Calculated properties

Q: What does DFT (r2SCAN) give for Sm2MgGe2 in P4/mbm?
A: The rms displacement at 298 K (Sm, c) is 0.075 Å, the rms displacement at 298 K (Sm, perpendicular to c) is 0.076 Å, the rms displacement at 298 K (Mg, c) is 0.115 Å, the rms displacement at 298 K (Mg, perpendicular to c) is 0.095 Å, the rms displacement at 298 K (Ge, c) is 0.077 Å and the rms displacement at 298 K (Ge, perpendicular to c) is 0.081 Å.

Task: estimate the r2SCAN+rVV10 result for Ba2ScAlSe5 in Cmc21.
Answer: rms displacement at 298 K (Ba, a) 0.092 Å, rms displacement at 298 K (Ba, b) 0.117 Å, rms displacement at 298 K (Ba, c) 0.115 Å, rms displacement at 298 K (Sc, a) 0.094 Å, rms displacement at 298 K (Sc, b) 0.103 Å and rms displacement at 298 K (Sc, c) 0.103 Å

Task: estimate the DFT (r2SCAN) result for Hf2(CN2)N2 in P-3m1.
Answer: rms displacement at 298 K (Hf, c) 0.061 Å, rms displacement at 298 K (Hf, perpendicular to c) 0.068 Å, rms displacement at 298 K (C, c) 0.068 Å, rms displacement at 298 K (C, perpendicular to c) 0.098 Å, rms displacement at 298 K (N, c) 0.071 Å and rms displacement at 298 K (N, perpendicular to c) 0.102 Å

Task: estimate the r2SCAN+rVV10 result for Cs2LiRuCl6 in P-3m1.
Answer: rms displacement at 298 K (Cl, c) 0.140 Å and rms displacement at 298 K (Cl, perpendicular to c) 0.140 Å

Q: What does DFT (r2SCAN) give for AgCrZrS4 in P2/m?
A: The rms displacement at 298 K (Ag, a) is 0.169 Å, the rms displacement at 298 K (Ag, b) is 0.219 Å, the rms displacement at 298 K (Ag, c) is 0.108 Å, the rms displacement at 298 K (Cr, a) is 0.085 Å, the rms displacement at 298 K (Cr, b) is 0.081 Å and the rms displacement at 298 K (Cr, c) is 0.090 Å.

Q: What does r2SCAN+U give for GaCr(BO3)2 in R-3?
A: The rms displacement at 298 K (Ga, c) is 0.059 Å, the rms displacement at 298 K (Ga, perpendicular to c) is 0.055 Å, the rms displacement at 298 K (Cr, c) is 0.054 Å, the rms displacement at 298 K (Cr, perpendicular to c) is 0.050 Å, the rms displacement at 298 K (B, c) is 0.069 Å and the rms displacement at 298 K (B, perpendicular to c) is 0.057 Å.

Task: estimate the DFT (r2SCAN) result for ScFeC2 in P4/nmm.
Answer: rms displacement at 298 K (Sc, c) 0.063 Å, rms displacement at 298 K (Sc, perpendicular to c) 0.064 Å, rms displacement at 298 K (Fe, c) 0.058 Å, rms displacement at 298 K (Fe, perpendicular to c) 0.070 Å, rms displacement at 298 K (C, c) 0.064 Å and rms displacement at 298 K (C, perpendicular to c) 0.076 Å

Q: What does r2SCAN+U give for MnCrF4 in P2_1/c?
A: The rms displacement at 298 K (F, a) is 0.124 Å, the rms displacement at 298 K (F, b) is 0.136 Å and the rms displacement at 298 K (F, c) is 0.133 Å.

Task: estimate the r2SCAN+U result for Ce(HCO2)3 in R3m.
Answer: rms displacement at 298 K (Ce, c) 0.074 Å, rms displacement at 298 K (Ce, perpendicular to c) 0.079 Å, rms displacement at 298 K (H, c) 0.124 Å, rms displacement at 298 K (H, perpendicular to c) 0.250 Å, rms displacement at 298 K (C, c) 0.093 Å and rms displacement at 298 K (C, perpendicular to c) 0.122 Å

Q: What does DFT (r2SCAN) give for calcium ferrite-type CaAl2O4 in Pnma?
A: The rms displacement at 298 K (Ca, a) is 0.060 Å, the rms displacement at 298 K (Ca, b) is 0.057 Å, the rms displacement at 298 K (Ca, c) is 0.065 Å, the rms displacement at 298 K (Al, a) is 0.058 Å, the rms displacement at 298 K (Al, b) is 0.054 Å and the rms displacement at 298 K (Al, c) is 0.055 Å.

Task: estimate the DFT (r2SCAN) result for YPS4 in I4_1/acd.
Answer: rms displacement at 298 K (Y, c) 0.092 Å, rms displacement at 298 K (Y, perpendicular to c) 0.102 Å, rms displacement at 298 K (P, c) 0.085 Å, rms displacement at 298 K (P, perpendicular to c) 0.096 Å, rms displacement at 298 K (S, c) 0.107 Å and rms displacement at 298 K (S, perpendicular to c) 0.114 Å

Task: estimate the DFT (r2SCAN) result for otavite (CdCO3).
Answer: rms displacement at 298 K (Cd, c) 0.091 Å, rms displacement at 298 K (Cd, perpendicular to c) 0.087 Å, rms displacement at 298 K (C, c) 0.094 Å, rms displacement at 298 K (C, perpendicular to c) 0.083 Å, rms displacement at 298 K (O, c) 0.124 Å and rms displacement at 298 K (O, perpendicular to c) 0.098 Å

Task: estimate the r2SCAN+U result for Rh2O3(II)-type Fe2O3 in Pbcn.
Answer: rms displacement at 298 K (Fe, a) 0.067 Å, rms displacement at 298 K (Fe, b) 0.063 Å, rms displacement at 298 K (Fe, c) 0.064 Å, rms displacement at 298 K (O, a) 0.070 Å, rms displacement at 298 K (O, b) 0.067 Å and rms displacement at 298 K (O, c) 0.071 Å

Task: estimate the DFT (r2SCAN) result for AlNbO4 in P2/c.
Answer: rms displacement at 298 K (O, a) 0.068 Å, rms displacement at 298 K (O, b) 0.069 Å and rms displacement at 298 K (O, c) 0.066 Å

Q: What does DFT (r2SCAN) give for Nd(HCO2)3 in R3m?
A: The rms displacement at 298 K (O, c) is 0.102 Å and the rms displacement at 298 K (O, perpendicular to c) is 0.122 Å.

Task: estimate the r2SCAN+rVV10 result for Ba3Cu2Zn2As4 in P-3m1.
Answer: rms displacement at 298 K (As, c) 0.097 Å and rms displacement at 298 K (As, perpendicular to c) 0.086 Å

Task: estimate the DFT (r2SCAN) result for B2SO6 in Ibam.
Answer: rms displacement at 298 K (B, a) 0.064 Å, rms displacement at 298 K (B, b) 0.081 Å, rms displacement at 298 K (B, c) 0.093 Å, rms displacement at 298 K (S, a) 0.069 Å, rms displacement at 298 K (S, b) 0.077 Å and rms displacement at 298 K (S, c) 0.057 Å

Task: estimate the r2SCAN+U result for K2CrH2F8 in P2_1/c.
Answer: rms displacement at 298 K (H, a) 0.186 Å, rms displacement at 298 K (H, b) 0.183 Å, rms displacement at 298 K (H, c) 0.206 Å, rms displacement at 298 K (F, a) 0.161 Å, rms displacement at 298 K (F, b) 0.157 Å and rms displacement at 298 K (F, c) 0.179 Å

Q: What does DFT (r2SCAN) give for Ag2CdSiSe2S2 in Fmm2?
A: The rms displacement at 298 K (Si, a) is 0.106 Å, the rms displacement at 298 K (Si, b) is 0.102 Å, the rms displacement at 298 K (Si, c) is 0.111 Å, the rms displacement at 298 K (Se, a) is 0.165 Å, the rms displacement at 298 K (Se, b) is 0.109 Å and the rms displacement at 298 K (Se, c) is 0.132 Å.

Task: estimate the r2SCAN+rVV10 result for AgMn2InSe4 in I-42m.
Answer: rms displacement at 298 K (Se, c) 0.135 Å and rms displacement at 298 K (Se, perpendicular to c) 0.132 Å

Task: estimate the DFT (r2SCAN) result for GaAl2CrS6 in C2/c.
Answer: rms displacement at 298 K (Cr, a) 0.079 Å, rms displacement at 298 K (Cr, b) 0.074 Å, rms displacement at 298 K (Cr, c) 0.071 Å, rms displacement at 298 K (S, a) 0.097 Å, rms displacement at 298 K (S, b) 0.089 Å and rms displacement at 298 K (S, c) 0.083 Å

Task: estimate the r2SCAN+rVV10 result for Ag6SnTe4 in Fmm2.
Answer: rms displacement at 298 K (Te, a) 0.154 Å, rms displacement at 298 K (Te, b) 0.151 Å and rms displacement at 298 K (Te, c) 0.127 Å

Task: estimate the DFT (r2SCAN) result for stannite Cu2MgSnS4.
Answer: rms displacement at 298 K (S, c) 0.100 Å and rms displacement at 298 K (S, perpendicular to c) 0.103 Å

Task: estimate the r2SCAN+rVV10 result for YAgP2Se6 in P-31c.
Answer: rms displacement at 298 K (Se, c) 0.147 Å and rms displacement at 298 K (Se, perpendicular to c) 0.133 Å